DFT results

formula & system & method & remark & result \\
\hline
Ru(acac)3 on the hydroxylated α-Al$_{2}$O$_{3}$(0001) surface with 15.3 bridging OH per square nanometre & molecular adsorption, coverage 0.73 nm⁻² & RPBE-D3//r2SCAN+rVV10 & not checked against measurements & binding energy to the surface (negative if bound) -1.04 eV \\
BMe3 adsorbed on amorphous SiO2 with 4.1 OH per nm² & coverage 0.69 per nm², intact & r2SCAN+rVV10 in VASP & this method missed its lab check; one small patch, and a learned potential made the glass; the surface is metastable, as it has a lower form & binding energy to the surface (negative if bound) -0.60 eV \\
RuO3 adsorbed on Ru(0001) precovered with 5.9 N per nm² & 1.02 nm² cell & optB88-vdW//rev-vdW-DF2 & the same calculation in rev-vdW-DF2 missed its lab check on clean surfaces & ΔE$_{ads}$ (negative for stable adsorption) -3.50 eV; ΔE$_{ads}$ relative to the clean surface (positive = weaker adsorption) 1.37 eV \\
WOCl$_{4}$ adsorbed on silicon (100)-(2×1) with one OH and one H on every dimer, the OH groups lined up on the same side of the row & molecular adsorption, coverage 0.85 nm⁻² & RPBE-D3//r2SCAN+rVV10 & not checked against measurements; the gap nearly closes, so it's sensitive to the cell and method & binding energy to the surface (negative if bound) -1.01 eV \\
dicobalt hexacarbonyl tert-butylacetylene adsorbed on bare Mo(110) & molecular adsorption, coverage 0.65 nm⁻² & vdW-DF2 & the same calculation in r2SCAN+rVV10 missed its lab check; partly dissociated, with a bond stretched by over 18% & binding energy to the surface (negative if bound) -4.39 eV \\
amorphous HfO$_{2}$ bearing 6.7 OH per nm², with adsorbed H$_{2}$S & molecular adsorption, coverage 0.84 nm⁻² & ωB97M-V//r2SCAN+rVV10 & not checked against measurements; one small patch, and a learned potential made the glass & binding energy to the surface (negative if bound) -0.65 eV \\
Ti(NMe2)4 adsorbed on bare anatase TiO2(101) & coverage 0.52 per nm², intact & RPBE-D3//r2SCAN+rVV10 & not checked against measurements; partly dissociated, with a bond stretched by over 18%; at best metastable, as a reacted form is lower in r2SCAN+rVV10 & binding energy to the surface (negative if bound) -1.62 eV \\